the dissociation of adsorbed ZnCl2 into adsorbed ZnCl and Cl on Cu(111) was studied in optB88-vdW//rev-vdW-DF2 (remark: this method puts whole depositions too far uphill), where its reaction energy for separately adsorbed reactants and products equals -0.26 eV.

the reaction CHCHCHCHC* → CCHCHCHC* + H* on Ru(0001) was studied in rev-vdW-DF2 (remark: not checked against measurements), where its reaction energy for separately adsorbed reactants and products equals -0.42 eV.

the reaction H2* + Cl* → HCl* + H* on Si-terminated MnP-type RhSi(011) (axes b < a < c) was studied in optB88-vdW//rev-vdW-DF2 (remark: not checked against measurements), where its reaction energy for separately adsorbed reactants and products equals 0.82 eV.

Within rev-vdW-DF2 on r2SCAN+rVV10 geometries, the reaction Al-O + NH3 → Al-NH2 + H-O of one molecule with one Al-O bond in amorphous Al2O3 (at one 1.91 Å bond picked as typical, with the attacked Al bonded to 5 O, and the leaving O to 4 Al at angles of 91°, 92° and 156° to the bond) (remark: the same calculation in r2SCAN+rVV10 missed its lab check on reaction energies; a learned potential made the glass; other bonds change too; the search is unsure in glasses with a metal; the attacked bond doesn't fully break) is found to have a reaction energy relative to the gas-phase molecule and the pristine glass (negative = exothermic) of 2.68 eV.

Within HSE06-D3(BJ)//r2SCAN+rVV10, the reaction C3H9OSi* + H* → C3H10OSi at a full inhibitor layer of (dimethylamino)trimethylsilane (bound by SiMe3(NMe2) + H* → SiC3H9* + C2H7N; 3.4 per nm²) on amorphous InGaZnO4 with 6.9 OH per nm² (1.16 nm² cell) (remark: r2SCAN+rVV10 missed its lab check on layers' densities and losses; one patch of a glass that a learned potential made; the slab has a lower form) is found to have a reaction energy before product desorption of 1.39 eV, a reaction energy to the separated products of 2.87 eV and an energy required to desorb the gaseous product of 1.49 eV.

The reaction O-H* + Ru(PhEt)(Et-chd) → O-Ru(PhEt)(Et-chd·H)* (Ru(PhEt)(Et-chd) = (1-ethyl-1,4-cyclohexadiene)(ethylbenzene)ruthenium) at a full inhibitor layer of bis(dimethylamino)dimethylsilane (bound by SiMe2(NMe2)2 + H* → SiC4H12N* + C2H7N; 2.1 per nm²), less one molecule per cell, on non-crystalline SiO2 with 4.1 surface OH groups per square nanometer (1.45 nm² supercell) was studied in optB88-vdW//r2SCAN+rVV10 (remark: not checked against measurements; one patch of a glass that a learned potential made; the reference layer relaxed to a lower form; the slab has a lower form), where its energy of the adsorbed products relative to the separated reactants equals -0.47 eV.

*CHCHCCHO + *O → *CHCHCCO + *OH on Ir(111) was studied in rev-vdW-DF2 (remark: not checked against measurements), where its reaction energy for separately adsorbed reactants and products equals 0.18 eV.

The reaction Ru(C6H6)(chd) → Ru(C6H6)* + chd (Ru(C6H6)(chd) = (benzene)(1,3-cyclohexadiene)ruthenium) on non-crystalline Ta2O5 with 4.7 surface OH groups per square nanometer (1.27 nm² supercell) was studied in optB88-vdW//r2SCAN+rVV10 (remark: not checked against measurements; one patch of a glass that a learned potential made; the slab has a lower form), where its energy of the adsorbed products relative to the separated reactants equals 0.33 eV, its reaction energy including product desorption, relative to the separated reactants equals 1.07 eV and its energy required to desorb the gaseous product equals 0.74 eV.

Within r2SCAN+rVV10//rev-vdW-DF2, the Pt(CH3)2(CO)* → Pt(CH3)2* + CO* reaction on silicon-terminated PtSi(011) (axes b < a < c) (remark: this method puts whole depositions too far uphill; a pose with a barely broken bond is lower) is found to have a reaction energy for separately adsorbed reactants and products of -0.03 eV.

Hf(NH3)Cl4(a) → Hf(NH2)Cl4(a) + H(a) on HfN(100)-Hf/N was studied in r2SCAN+rVV10//rev-vdW-DF2 (remark: this method puts whole depositions too far uphill; the program warned about an electronic state), where its reaction energy for separately adsorbed reactants and products equals -0.82 eV.

Within rev-vdW-DF2, the reaction CH3NH* → CH3N* + H* on Ni/Si-terminated NiSi(111) (remark: not checked against measurements) is found to have a reaction energy for separately adsorbed reactants and products of -0.30 eV.

The reaction [C4H9S]* + Ti(NMe2)4 → NMe2* + [C4H9S]Ti(NMe2)3 (Ti(NMe2)4 = tetrakis(dimethylamido)titanium) at a full inhibitor layer of butanethiol (bound by BuSH + OH* → C4H9S* + H2O; 2.7 per nm²) on amorphous TiO2 with 4.1 OH per nm² (1.46 nm² cell) was studied in r2SCAN+rVV10 (remark: not checked against measurements; in the adsorbed product the ligand only bridges to the surface; one patch of a glass that a learned potential made), where its energy of the adsorbed products relative to the separated reactants equals -1.52 eV.

Within r2SCAN+rVV10//rev-vdW-DF2, scission of surface-bound CH3NH2 into surface-bound CH3 and NH2 on the Al termination of θ-CuAl2(001) (remark: not checked against measurements) is found to have a reaction energy for separately adsorbed reactants and products of -1.18 eV.

the reaction Al(C2H5)2(Cp)* → Al(C2H5)2* + (Cp)* on Al/Ni-terminated NiAl(110) was studied in RPBE//rev-vdW-DF2 (remark: this method puts whole depositions too far uphill), where its reaction energy for separately adsorbed reactants and products equals -0.47 eV.

Within r2SCAN+rVV10, the reaction Ru(EtCp)2 → C14H17Ru* + H* (by C-H scission; Ru(EtCp)2 = bis(ethylcyclopentadienyl)ruthenium) at a full inhibitor layer of acetic acid (bound by AcOH → C2H3O2* + ½ H2; 6.8 per nm²) on bare cobalt(0001) (1.47 nm² supercell) (remark: not checked against measurements; the inhibitors move aside, over an unknown barrier) is found to have an energy of the adsorbed products relative to the separated reactants of 1.15 eV.

Within rev-vdW-DF2//r2SCAN+rVV10, the reaction MoCl5 → MoCl4* + Cl* at a full inhibitor layer of trichloro(propyl)silane (bound by Si(nPr)Cl3 → SiC3H7* + 3 Cl*; 1.3 per nm²) on bare tungsten(110) (1.48 nm² supercell) (remark: not checked against measurements; its electronic state is in doubt; other bonds change too; the inhibitors move aside, over an unknown barrier) is found to have an energy of the adsorbed products relative to the separated reactants of -5.29 eV.